Calculated properties

crystal  space group  case  method  remark  result  lab value
Pd6In2SnSb  P-6m2  lattice fixed to that of Ni6In2SnSb  r2SCAN  -  average nearest-neighbor distance 2.483 Å; average nearest-neighbor distance at the 11-coordinate Pd site 2.671 Å  -
RhTi4Al5  P4/mmm  -  PET-MAD-S 1.6 (machine-learned potential)  -  elastic stiffness coefficient c44 107.8 GPa; ν_H 0.244; aggregate compressional wave velocity V_P 7.003 km/s; v_t (polycrystal) 4.075 km/s; Θ_D (elastic) 538.8 K  -
Ti2HfS4Se2  Cm  -  HSE12  -  computed minimum direct energy gap 1.183 eV  -
MnFeCo3PtNi2  P2/m  +1.2% (001) biaxial strain  HSE12  -  DOS near E_F (about ±0.2 eV) 0.231 states/eV per atom; DOS spin polarization near E_F -36.29 %; highest spin moment of any atom 4.029 μ_B  -
ZrW2O8  P-3m1  -  r2SCAN+rVV10  doubtful  hole conductivity effective mass (directional harmonic mean) 4.173 mₑ  -
LaTlSe2  R-3m  -  HSE06@PBE  -  computed energy gap 2.2 eV  -
AsS2  P63/mmc  -  rev-vdW-DF2  -  DOS near E_F (about ±0.2 eV) 0.573 states/eV per atom; relative energy E_rel (reference: P21 structure) 354.4 meV per atom  -
C7H5P  Pc  pressure: 0.5 GPa  HSE06+D3  -  longest C–X distance (X = first-shell neighbor) 1.424 Å; ΔV/V -5.400 %  -
VPt2S6  R-3  magnetic moments reversed on every other (0001) plane  HSE06  doubtful: it includes the strain energy of another functional's geometry  energy relative to the ferromagnetically initialized configuration -9.04 meV per V atom  -
Pd3Si  Pm-3m  -  r2SCAN  -  enthalpy of formation -0.4 eV/atom  Pd3Si (Pnma): formation enthalpy -252.3 kJ/mol
NiPdIn2  Pmm2  +0.5% (001) biaxial strain  HSE06  -  computed energy gap 0.0 eV  -
In4AlAs4Sb  Imm2  -  GAM  -  volume per atom 31 A^3/atom  -
cubic PdSe2  -  -  r2SCAN  -  lattice parameter along the a axis 6.237 Å; density 7.237 g/cm3; average nearest-neighbor distance 2.466 Å; smallest first-neighbour distance of selenium 2.390 Å; longest Se–X distance (X = first-shell neighbor) 2.617 Å  PdSe2 (distorted pyrite-type orthorhombic, Pbca): density 6.77 g/cm³
Y3ScO6  R-3  uniaxially strained by +1.5% along [0001]  HSE06  -  lattice parameter along the a axis 9.376 Å; lattice constant c 11.12 Å; density 4.797 g/cm3; average nearest-neighbor distance 2.157 Å; smallest first-neighbour distance of oxygen 2.109 Å; longest O–X distance (X = first-shell neighbor) 2.347 Å  -
AgAlGeS4  I-4  uniaxially strained by -1% along [001]  r2SCAN  doubtful  electron effective mass 1.74 mₑ  -
Mg2RuFeO6  R3  23% unlike-species pairs, R3 ordering  PBEsol  doubtful  volume per atom 10 A^3/atom  -
TiPt5P  P4/mmm  -  MS2  -  DOS near E_F (about ±0.2 eV) 0.567 states/eV per atom  -
HfAgSi2  P4/nmm  lattice fixed to that of HfCuSi2  HISS  -  polycrystalline shear modulus in the Voigt-Reuss-Hill approximation 108.0 GPa; E_VRH 274.3 GPa; elastic stiffness coefficient c11 325.8 GPa; elastic stiffness coefficient c12 192.4 GPa; elastic stiffness coefficient c13 126.9 GPa; elastic stiffness coefficient c33 268.6 GPa  -
Hf2IrRhMn2Ga2  P-4m2  -  PBEsol  -  DOS near E_F (about ±0.2 eV) 1.166 states/eV per atom; DOS spin polarization near E_F -92.25 %; highest spin moment of any atom 1.192 μ_B  -
HfV2WO10  P4  pressure: 10 GPa  r2SCAN  -  lattice parameter along the a axis 6.422 Å; lattice constant c 3.913 Å; density 6.422 g/cm3; average nearest-neighbor distance 1.738 Å; longest W–X distance (X = first-shell neighbor) 1.900 Å; ΔV/V -14.07 %  -
Ru2Sn3Pb  Fmm2  -  HSE12  -  computed energy gap 0.0 eV  -
CO2  P42/mnm  -  PBEsol+D3  doubtful  hole conductivity effective mass (directional harmonic mean) 3.266 mₑ  -
HfRuRhIn  P-43m  -  MACE-MPA-0 (machine-learned potential)  -  v_t (polycrystal) 2.539 km/s; Θ_D (elastic) 329.6 K  -
post-perovskite MgGeO3  Cmcm  -2% (100) biaxial strain  PBEsol  -  median photon energy hν for optical transitions 10.59 eV; elastic strain energy 11.47 meV per atom; avg. in-plane stress (+ = tension) -10.02 GPa  -